transition-state theory on r2SCAN+rVV10 run on a-SiO2 with a low mass density, reaction Si-O + H2O → Si-OH + H-O of one molecule with one Si-O bond, attack at the Si of one SiO4 unit, 1.61 Å bond taken as typical, leaving O shared by 2 Si with a bridging angle of 146° (remark: not checked against measurements; the glass is a bond-switching model; no tunnelling or back reaction) finished: log₁₀ A (pre-exponential factor A in s⁻¹, with zero-point correction, 25 °C) = 11.7, log10(k/s⁻¹) at 400 °C, with the molecule already next to the bond = -0.8, log10(r/s⁻¹) for the per-bond rate r at 400 °C and an equilibrium gas pressure of 1 bar = -4.0, log₁₀ A (pre-exponential factor A in s⁻¹, with zero-point correction, 400 °C) = 11.0, log10(k/s⁻¹) at 900 °C, with the molecule already next to the bond = 4.0, log10(r/s⁻¹) for the per-bond rate r at 900 °C and an equilibrium gas pressure of 1 bar = 0.0
PBE0-D3(BJ)//ωB97X-D3(BJ) run on the gas-phase ion-pair formation e⁻ + C2H5Cl → CH2Cl⁺ + CH3⁻ + e⁻, parent molecule: chloroethane (remark: not checked against measurements) finished: thermodynamic energy threshold E_thr at 0 K = 12.60 eV
DFT-r2SCAN run on Σ41 (910)[001] symmetric tilt grain boundary in bcc Nb (remark: may depend on the cell's size) finished: nearest-neighbour Nb–Nb spacing (minimum) = 2.60 Å
r2SCAN-D4/SMD//B3LYP-D4 run on Si-Si cleavage by HF2⁻(aq) in SiGe modeled as the SiH(GeH3)2-SiH3 cluster, plus 3 explicit H2O, etchant conc. 1 M, proceeding associatively (remark: this method missed its lab check; the change with temperature is unreliable) finished: log10 of the pseudo-first-order Eyring rate constant per bond in s⁻¹ at 80 °C and 1 mol/L etchant = -5.8
r2SCAN ΔSCF run on zincite (ZnO), vacancy-Cu pair (v_O–Cu_Zn), charge -1, atom: Zn with 3 O at 2.01 to 2.02 Å and 1 Cu at 2.52 Å, 1.7 Å from the defect (remark: such values missed their lab check, which had only other elements) finished: Zn 2p binding energy shift with respect to the pristine bulk = -0.17 eV, initial-state contribution to the Zn 2p core-level shift relative to the perfect crystal = 0.46 eV, screening contribution to the Zn 2p binding-energy shift with respect to the pristine crystal = -0.63 eV
RPA@PBEsol//r2SCAN+rVV10 run on RuCp2 adsorbed on hydroxylated α-Al2O3(0001), with 15.3 bridging OH per nm², coverage 0.73 per nm², intact (remark: not checked against measurements) finished: adsorption energy E_ads (negative = exothermic) = -0.59 eV
transition-state theory on optB88-vdW//r2SCAN+rVV10 run on clean Co(0001), MoO2Cl2 adsorbed on a full inhibitor layer of acetylacetone (enol) (bound by Hacac → C5H7O2* + ½ H2; 2.7 per nm²), surface cell area 1.47 nm² (remark: not checked against measurements; the adsorbed precursor is ionized, so this holds only at about one per cell; with estimated vibrations) finished: E_a(molecular desorption, 400 °C) in the Arrhenius rate law = 0.47 eV, common logarithm of k_des in s⁻¹ for the molecularly adsorbed species leaving intact at 250 °C = 11.9, common logarithm of k_des in s⁻¹ for the molecularly adsorbed species leaving intact at 400 °C = 12.9
HSE06 (partly with r2SCAN force constants) + T-matrix and Boltzmann transport run on wurtzite GaN, substitutional Co impurity at the Ga site (Co_Ga), charge state -1, 3 unpaired electrons, free-carrier scattering neglected, defect concentration 1 × 10²⁰ cm⁻³, directionally averaged (remark: the same calculation in r2SCAN missed its lab check on dopants that give free carriers; the defect's scattering is probably a little low; leaves out scattering by the defect's spin or reorientation) finished: drop in κ_lat at room temperature = 17 %, 1/κ_defective − 1/κ_pristine at room temperature = 0.87 m K/kW